Calculated properties

| Formula | Space group | System | Method | Remark | Specific surface energy [J/m2] |
|---|---|---|---|---|---|
| Mg$_{3}$CuZn$_{2}$As$_{4}$(001) | Pm | - | r2SCAN | - | 0.62 |
| OsAl12 | Im-3 | (100) surface | r2SCAN | - | 1.21 |
| K2NiP | Cmcm | (110) surface | r2SCAN | - | 0.12 |
| NaCl-type thorium monocarbide(100) | - | - | PBE | - | 0.84 |
| RaNiSi(201) | Pnma | without spin polarization | r2SCAN | - | 0.64 |
| Zr$_{5}$Ir$_{3}$Si(10$\bar{1}$0) | P6$_{3}$/mcm | - | r2SCAN | - | 1.71 |
| ZnGa$_{7}$Te$_{8}$(10$\bar{1}$4) | R3m | - | r2SCAN | - | 0.23 |
| rhombohedral bismuth iodide(01$\bar{1}$5) | - | - | optB86b-vdW | - | 0.21 |
| CeSbH(10$\bar{1}$0) | P6$_{3}$/mmc | - | r2SCAN+rVV10 | - | 0.92 |
| LaPd$_{3}$S$_{4}$(221) | Pm$\bar{3}$n | - | r2SCAN+rVV10 | - | 1.09 |
| ZrTa$_{4}$Si$_{4}$(100) | P2$_{1}$ | - | r2SCAN+rVV10 | - | 2.08 |
| IrBe | Pm-3m | (210) surface | PBE | - | 2.64 |
| LaNi2Ge2 | I4/mmm | (105) surface, no spin | r2SCAN+rVV10 | - | 1.43 |
| PtSi$_{53}$(311) | F$\bar{4}$3m | - | r2SCAN | - | 1.62 |
| Ca3AuN | Pm-3m | (211) surface | PBE | - | 0.74 |
| L12 Pt$_{3}$In(111) | - | - | PBE | - | 1.23 |
| BaNiN(010) | Pbcm | - | r2SCAN | - | 0.76 |
| NaIn2Cl3 | Cmmm | (151) surface | r2SCAN+rVV10 | - | 0.22 |
| PdTlPbBi(100) | Cmc2$_{1}$ | - | r2SCAN+rVV10 | - | 0.50 |
| PtTl$_{2}$(331) | Fm$\bar{3}$m | - | r2SCAN+rVV10 | - | 0.78 |
| NaHf4P5 | C2/m | (201) surface | r2SCAN | - | 0.91 |
| CsPt$_{4}$Ge$_{4}$(100) | I4/m | - | PBE | - | 0.53 |
| Na$_{2}$Ca$_{2}$Ta$_{3}$O$_{10}$(001) | I4/mmm | - | r2SCAN | - | 0.50 |
| HfPt$_{2}$(101) | Pnma | - | r2SCAN | - | 1.87 |
| thorium monoxide(100) | Fm$\bar{3}$m | - | PBE | - | 1.13 |
| spinel Sn$_{2}$GeN$_{4}$(311) | - | - | r2SCAN+rVV10 | may be polar | 2.00 |
| LaTh$_{2}$(0001) | P6/mmm | - | PBE | - | 0.98 |
| demicheleite-(I) (bismuth sulfide iodide) | Pnma | (100)-oriented surface | r2SCAN+rVV10 | - | 0.24 |
| WSi(001) | P4/nmm | - | PBE | - | 2.31 |
| KTa3N5 | Cmcm | (010) surface | PBE | - | 0.63 |
| NbMo4B2As | I4/mcm | (110) surface | r2SCAN+rVV10 | - | 2.76 |
| AuPb$_{2}$(0001) | P6$_{3}$mc | - | r2SCAN+rVV10 | - | 0.53 |